First-principles data

crystal; symmetry; functional; result
Ba2LaIr; R3m, #160; r2SCAN meta-GGA; "Im ε_inter at ħω = 0.5 eV 41; Im ε_inter at ħω = 0.75 eV 27; Im ε_inter at ħω = 1 eV 20; Im ε_inter at ħω = 1.25 eV 17; Im ε_inter at ħω = 1.5 eV 14; Im ε_inter at ħω = 2 eV 11"
ordered SrIn0.5Ga2Al1.5; P-4m2, #115; r2SCAN meta-GGA; "Im ε_inter at ħω = 3 eV 22; Im ε_inter at ħω = 5 eV 4.3"
Y6Ni2Rh; Immm, #71; r2SCAN meta-GGA; "Im ε_inter at ħω = 3 eV 12; Im ε_inter at ħω = 5 eV 5.3"
Hf2MoCo; P4/mmm, #123; r2SCAN meta-GGA; "Im ε_inter at ħω = 0.5 eV 63; Im ε_inter at ħω = 0.75 eV 57; Im ε_inter at ħω = 1 eV 41; Im ε_inter at ħω = 1.25 eV 30; Im ε_inter at ħω = 1.5 eV 24; Im ε_inter at ħω = 2 eV 19"
Hf2TiN2; C2/m, #12; r2SCAN meta-GGA; "Im ε_inter at ħω = 3 eV 11; Im ε_inter at ħω = 5 eV 6.3"
Ni2AlSi3; C222_1, #20; r2SCAN meta-GGA; "Im ε_inter at ħω = 3 eV 21; Im ε_inter at ħω = 5 eV 14"
Rh2FeGa; P4/mmm; r2SCAN meta-GGA; "Im ε_inter at ħω = 3 eV 21; Im ε_inter at ħω = 5 eV 7.0"
CaYZnAl; F-43m, #216; r2SCAN meta-GGA; "Im ε_inter at ħω = 0.5 eV 98; Im ε_inter at ħω = 0.75 eV 42; Im ε_inter at ħω = 1 eV 14; Im ε_inter at ħω = 1.25 eV 8.1; Im ε_inter at ħω = 1.5 eV 12; Im ε_inter at ħω = 2 eV 20"